Computed values

| Compound | Space group | System | Theory | Remark | Result |
|---|---|---|---|---|---|
| silicon carbide (11-20) surface | P6_3mc, No. 186 | 4H, 15.4-Å-thick slab relaxed in a 1×1 surface cell, cleaved across a 1.54 Å interplanar gap, mixed Si+C termination on both sides, Si atom at depth 1.49 Å below the outermost atom | r2SCAN | - | outward relaxation relative to the bulk-terminated position 0.08 Å; magnitude of the lateral shift from the unrelaxed bulk position 0.01 Å; Bader charge 2.76 e; minimum Si-C distance 1.858 Å |
| reaction Rh(C2H4)2(acac)* → Rh(CH3C(O)CHC(CH2)O)(C2H4)2* + H* on Rh(111) precovered with 15.9 Si per nm² | - | 1.57 nm² cell, acac: acetylacetonate | rev-vdW-DF2 | this method puts whole depositions too far uphill | energy change of the surface reaction, each species adsorbed on its own -0.93 eV |
| additional zinc atom in the amorphous Ti35Al15N50 matrix | - | geometry-optimized from the largest cavities, site average | r2SCAN | this method missed its lab check; a learned potential made the glass; single hops understate the barrier to diffusion | lowest barrier for a single hop 1.26 eV; dissolution energy at the saddle point of the lowest-barrier hop, relative to bulk Zn 2.67 eV |
| a-InGaZnO (In:Ga:Zn = 3:2:1) | - | O atom (neighbours Ga at 1.81 Å (which has 4 O), Zn at 2.00 Å (4 O), In at 2.08 Å (5 O); 2.46 Å from the defect) at an O vacancy (charge +2; the missing O was bonded to 1 In, 1 Ga and 1 Zn; nearest metals In at 2.2 Å, Ga at 2.5 Å, Zn at 2.7 Å, Zn at 2.7 Å and In at 3.5 Å) | r²SCAN ΔSCF | not checked against measurements; a learned potential made the glass; without the cell's charged background, about 0.2 eV higher per unit of positive charge | ΔBE(O 1s) relative to the O mean in the defect-free film 0.42 eV |
| MgZnO2 (Pmc21) with Mo on 6.25% of the Zn sites (1.3×10²¹ cm⁻³) | - | ordered alloy, periodic array of neutral dopants, at the undoped r2SCAN lattice, site symmetry 1, no spin-orbit coupling | r2SCAN | the same calculation in HSE06 missed its lab check; another form is close in energy, and other methods may prefer it; dopant states pin the Fermi level, so the carrier count is an estimate | E_F − E_V 2.960 eV; doping-induced increase in optical bandgap 0.299 eV |
| elementary step SiH4* → SiH3* + H* on I-covered Mo(110) with 6.2 preadsorbed I atoms per nm² | - | A = 1.12 nm² | optB88-vdW//rev-vdW-DF2 | the same calculation in rev-vdW-DF2 missed its lab check on clean surfaces' barriers; any barrier to entering the layer is left out; the saddle is mainly another motion than the bond's breaking | transition-state level on the energy profile, with the gas-phase reactant as zero -0.13 eV |
| reactant-side complex (gas-phase ligand exchange, Nb(CH3)3Cl2 + BH3 → NbH(CH3)2Cl2 + BH2CH3) | - | multiplicity = 1 | r²SCAN-D4//ωB97X-D3(BJ) | not checked against measurements | 298 K enthalpy referenced to the isolated reactants -87.9 kJ mol⁻¹ |
| dehydrated a-SiO2 surface carrying free OH groups (1.4 per nm²) alongside strained, exposed Si atoms | - | C atom (bonded to 2 H, C and Si) of intact adsorbed (3-aminopropyl)triethoxysilane, adsorption density 0.69 nm⁻² | r²SCAN ΔSCF on r²SCAN+rVV10 geometries | not checked against measurements; one small patch, and a learned potential made the glass; the surface is metastable, as it has a lower form | core-level C 1s binding-energy shift (relative to C bonded to 2 H, C and Si in gaseous APTES) 0.73 eV; initial-state part of the C 1s shift (relative to C bonded to 2 H, C and Si in gaseous APTES) 1.44 eV; final-state (screening) part of the C 1s shift (relative to C bonded to 2 H, C and Si in gaseous APTES) -0.71 eV |
| Ir(111) slab with a p(2×2) array of O adatoms in threefold fcc positions (¼ monolayer) | - | C atom (bonded to H, 2 C and Ir, and to Ir of the surface) of intact adsorbed (1,5-cyclooctadiene)(ethylcyclopentadienyl)iridium, adsorption density 0.98 nm⁻² | RPBE ΔSCF on r²SCAN+rVV10 geometries | not checked against measurements | core-level C 1s binding-energy shift (relative to C bonded to H, 2 C and Ir in gaseous Ir(EtCp)(cod), 1.43, 1.43 and 2.24 Å from its heavy neighbours, after adding the adsorbate-free surface's work function) 0.50 eV |
| gaseous RuF(OH) | - | name: fluoro(hydroxo)ruthenium | binary-encounter-Bethe (BEB) theory on G0W0 levels//ωB97X-D3(BJ) | not checked against measurements | total ionisation cross section σ_ion for 10 eV electrons 0.0270 Å²; total ionisation cross section σ_ion for 12 eV electrons 0.328 Å²; total ionisation cross section σ_ion for 15 eV electrons 1.27 Å²; total ionisation cross section σ_ion for 20 eV electrons 3.14 Å²; total ionisation cross section σ_ion for 30 eV electrons 5.72 Å²; total ionisation cross section σ_ion for 50 eV electrons 8.04 Å² |
| Si0.5Ge0.5(100)-(2×1), with one H on each dimer atom, then modified (added O: 13.1 per nm²) | - | recoil ejection of SiO from the surface, kick along the outward normal to the group SiO as a whole with ligands that it shared with its neighbours, which has 3 Si-O and 1 O-Si bonds to the surface and whose Si lies 4.83 Å below the highest atom, 1.22 nm² cell at 0 K | r²SCAN molecular dynamics | not checked against measurements; it passes close to another atom; the threshold for a recoil of one of its atoms alone could be quite different | minimum recoil kinetic energy needed to escape the surface 21.8 eV; ratio of the recoil energy threshold to the removal energy with atoms held fixed 1.38 |
| thermal ALD of MoSi2 on Si-terminated hexagonal MoSi2(10-11) from MoCl4, then SiH3Cl | - | doses: 10 Pa for 2 s then 100 Pa for 10 s, with 5 s purges | a mean-field microkinetic model on r²SCAN+rVV10//rev-vdW-DF2 (worse than guessing on published processes) | this model missed its lab check; some by-products' volatility is assumed; saturation is unsure, as dense layers rebuild the surface; self-limited growth; the amount may depend on the film's assumed reach | net GPC (Mo, 400 °C) 11 atoms/nm²; net GPC (Si, 400 °C) 22 atoms/nm² |
| orthorhombic Hf0.5Zr0.5O2 thin film between (111)-oriented TiN electrodes, with 5.6 additional oxygen atoms per square nanometer | - | added F atom (bonded to 6 Ti at 2.19 to 2.45 Å; 1.0 Å into the electrode from the electrode's outer plane that the polarization points towards) at F on N's site (1.0 Å into the electrode from the electrode's outer plane that the polarization points towards) in a stack | LAK ΔSCF on r²SCAN geometries | atoms' shifts narrowly missed their lab check; one small model of the interface; the oxide has a head-to-head domain wall | F 1s core-electron binding energy (CEBE) from the Fermi level, with one-line calibration to experiment 687.34 eV |
| amorphous gallium zinc oxide with an atomic Ga:Zn ratio of 1:5 | - | metal atom (of those within 4 Å) whose 1s level changes most at interstitial H (charge +1) | LAK on r²SCAN geometries | such values missed their lab check; a learned potential made the glass; some sites include a lasting rearrangement of the glass | mean abs(C_Q) of ⁶⁷Zn for 22 sites with Zn as that atom 25.4 MHz; 22-site minimum of the magnitude of C_Q = eQV_zz/h for Zn-67 where the atom in question is Zn 12.6 MHz; largest absolute ⁶⁷Zn quadrupole coupling constant C_Q among 22 sites occupied by Zn 50.6 MHz; 1σ dispersion in the magnitude of C_Q (e²qQ/h) for ⁶⁷Zn over 22 zinc sites 9.2 MHz; mean absolute ⁷¹Ga quadrupolar coupling constant C_Q over 6 sites where that atom is Ga 18.0 MHz; minimum absolute ⁷¹Ga quadrupolar coupling constant C_Q among 6 sites where that atom is Ga 14.1 MHz |
| Ag at the Rh(111)/TaN(0001) coincidence interface with Ta-terminated WC-type TaN | - | 1.00 nm² of interface per solute atom, surface cell ratio 16:13, relative rotation 13.9°, residual TaN strain 1.5% / 1.5% | PBEsol | not checked against measurements; an idealized interface, with no sites tried inside the TaN | segregation energy at the preferred site with respect to the substitutional position in bulk Rh (negative = exothermic) -0.34 eV |
| 2H-phase WSe2 (P63/mmc) with 2.08% Ge-for-Se substitution (dopant concentration 6.7×10²⁰ cm⁻³) | - | layered crystal in bulk form, neutral dopant superlattice, r2SCAN+rVV10 cell parameters of the undoped host, SOC excluded | LAK on r²SCAN+rVV10 geometries | not checked against measurements | ΔE_CBM (doped minus undoped, host cores aligned) 0.017 eV; spectral weight retained by the conduction band edge 97 %; Ge-projected weight of the conduction-band edge 0.2 % |
| a-InGaZnO (In:Ga:Zn = 2:1:2) | - | O atom (bonded to 1 In, 1 Ga and 1 Zn at 1.80 to 2.10 Å), defect-free, melt-quenched sample 5 | r2SCAN | such values missed their lab check; a learned potential made the glass; the sign means little, as η is near 1 | ¹⁷O C_Q -3.43 MHz; asymmetry parameter η of the electric field gradient tensor 0.96 |
| gaseous LuI3 | - | name: lutetium triiodide | binary-encounter-Bethe (BEB) theory on G0W0 levels//ωB97X-D3(BJ) | not checked against measurements | total ionisation cross section σ_ion for 10 eV electrons 0.0533 Å²; total ionisation cross section σ_ion for 12 eV electrons 2.35 Å²; total ionisation cross section σ_ion for 15 eV electrons 6.54 Å²; total ionisation cross section σ_ion for 20 eV electrons 11.6 Å²; total ionisation cross section σ_ion for 30 eV electrons 17.3 Å²; total ionisation cross section σ_ion for 50 eV electrons 20.4 Å² |
| galena (lead sulfide) | Fm-3m, No. 225 | Ru incorporated on the Pb sublattice (RuPb) | HSE06 | spin-orbit coupling matters here, and is left out; less sure for a partly filled d or f shell; this method missed its lab check | (0/+1) defect level above the top of the valence band 0.49 eV; (0/+1) defect level below the bottom of the conduction band 0.32 eV |
| a 3-atom Sn cluster on bare WC(0001), ending in W | - | lowest flat-lying form | r²SCAN+rVV10 | - | shortest Sn-Sn distance in the cluster 3.07 Å; distance to the nearest surface W atom 2.85 Å; net atomic charge summed over the cluster, Bader method -0.25 e; Hirshfeld net spin population N↑ − N↓ of the cluster 0.0 Bohr magnetons; energy to detach the cluster from the support with its shape held frozen (positive if bound) 8.63 eV |
| Pd_Al in the outermost atomic layer of Al(111) | - | - | rev-vdW-DF2 | - | z(Pd) − z(top atoms of clean surface) -0.29 Å; distance of Pd from the ideal lattice position 0.29 Å; d_min(Pd–Al) 2.62 Å; AIM atomic charge q_Pd -1.72 e; max. host atom displacement 0.11 Å |
| perovskite BaTiO3 with 2 Ca for Ba and 2 Zr for Ti in 8 formula units | - | one quasi-random cell, stress-free, space group Cm, pseudocubic axes a ≤ b ≤ c | r²SCAN+rVV10 | not checked against measurements; its symmetry isn't settled; includes local shifts around the defects | mean Ti polar displacement along the a axis 0.057 Å; mean polar off-centring of titanium along the b axis 0.057 Å; mean Ti polar displacement ⟨u_c⟩ 0.222 Å |
| α-aluminum fluoride | - | Nb incorporated on the Al sublattice (NbAl) | DD-RSH-CAM | less sure for a partly filled d or f shell; the host's gap may be too wide | (-2/-1) defect level above the top of the valence band 14.86 eV; (-2/-1) defect level below the bottom of the conduction band 0.66 eV |
| extra Ga atom at an interstitial site near the amorphous HfO2/amorphous InGaZn4O7 interface | - | 0.1 Å into the amorphous HfO2 from interface 2, bonded to 5 O at charge +3, bonded to 5 O at charge +1, Fermi level at the VBM of amorphous InGaZn4O7, against α-Ga | HISS | one site in one model; a hybrid's energy for a metal is a doubtful reference; not checked against measurements | ΔE_f, charge state +3 -10.66 eV; ΔE_f, charge state +2 -5.97 eV; ΔE_f, charge state +1 -3.27 eV |
| tantalum | Im-3m, No. 229 | freestanding NW (wire axis ∥ [100], D = 2.04 nm), periodic cell containing 60 atoms | RPBE on rescaled r²SCAN geometries | not checked against measurements | energy per atom relative to the bulk crystal at 0 K 0.533 eV per atom; energy relative to bulk, normalised to the nominal surface area (T = 0 K) 2.36 J/m2 |
| gas-phase protolysis Ni(Me-amd)2 + HCOOH → Ni(Me-amd)(HCOO) + HMe-amd | - | HMe-amd: N,N'-dimethylacetamidine, Me-amd: N,N'-dimethylacetamidinate | ωB97M-V//ωB97X-D3(BJ) | spin-contaminated | Eckart tunnelling correction κ for the highest-energy TS at 100 °C 1; Eckart tunnelling correction κ for the highest-energy TS at 200 °C 1; Eckart tunnelling correction κ for the highest-energy TS at 300 °C 1; Eckart tunnelling correction κ for the highest-energy TS at 400 °C 1 |
| titanium disilicide | Fddd, No. 70 | random distribution of Pt on the Ti sublattice, concentration 9% on the titanium sublattice, 2.9 per 100 sites overall, frozen ions, orientationally averaged | LDA + Kubo-Greenwood on PBEsol geometries | - | residual (zero-temperature) resistivity 125 μΩ-cm; residual electrical resistivity normalized by defect concentration 44 μΩ cm per % of sites |
| C on Ga's site with added H near the interface of Al2O3 on cation-terminated In0.5Ga0.5As(001) | - | 2.9 Å into the In0.5Ga0.5As from interface 1, the upper cation-terminated (001) face of In0.5Ga0.5As against Al2O3 | r2SCAN | one site in one model; the defect moves or rebonds away from this site; this method missed its lab check | C-H bond distance, charge state 0 1.094 Å; harmonic C-H stretching-mode wavenumber (q = 0) 3015 1/cm; anharmonic C–H stretching frequency, charge state 0 2871 1/cm; harmonic C-D stretching-mode wavenumber in the 0 charge state 2214 1/cm; anharmonic C–D stretching-mode wavenumber (q = 0) 2136 1/cm |
| thermal atomic layer deposition of nickel on Ni(111) from bis(cyclopentadienyl)nickel and then H2O2 | - | doses: 10 Pa for 2 s then 100 Pa for 10 s, with 5 s purges | a mean-field microkinetic model on rev-vdW-DF2 (worse than guessing on published processes) | this model missed its lab check; may miss an oxide, with no Hubbard U; the model has no sink for the precursor's carbon, so any that stays limits growth; self-limited growth | net GPC (Ni, 300 °C) 2.1 atoms/nm²; net GPC (Ni, 400 °C) 2.5 atoms/nm² |
| (100) facet of LiF | - | ligand transfer F* + SiF2Cl2 → Cl* + SiF3Cl, which hands Cl to a top Li atom (originally bonded to 5 F), cell area 1.18 nm² | rev-vdW-DF2//r²SCAN+rVV10 | not checked against measurements | adsorption energy before reaction (negative if bound) -0.28 eV; ΔE_r from isolated reactants to desorbed products -0.14 eV; energy change from the separated reactants to the products as adsorbed, desorption not included -0.33 eV; desorption energy (E_des) of the gas-phase product 0.19 eV |
| pentatitanium trisilicide | P6_3/mcm, No. 193 | In incorporated on the Si sublattice (InSi) | r2SCAN | - | In magnetic moment 0 Bohr magnetons; defect relaxation volume 9.9 Å3; minimum In-Ti distance 2.67 Å; minimum In-Si distance 2.99 Å |
| corundum (alumina) | - | C–Zr defect pair (CO–ZrAl), charge 0, spin 1/2, about C1 symmetry, nucleus: O with 3 Al at 1.84 to 1.98 Å and 1 Zr at 2.08 Å, 4.05 Å from the atom with the most spin | HSE06 | - | p contribution to the site's PAW-sphere spin magnetisation 0.022 electrons |